* α-cristobalite SiO₂(101) with 4.9 Q³ silanols/nm², C atom (in a molecule with no bond to the surface; bonded to H, O and C) of intact adsorbed butanal, coverage 0.61 × 10¹⁴ cm⁻²: r2SCAN ΔSCF on r2SCAN+rVV10 geometries (remark: its lab check passed, but had no case like this; at best metastable, as a reacted form is lower; less sure, as electrons probably drifted into a level that the hole pulls down) C 1s XPS binding energy referred to the vacuum level of the surface before adsorption and calibrated to a single measured peak 293.97 eV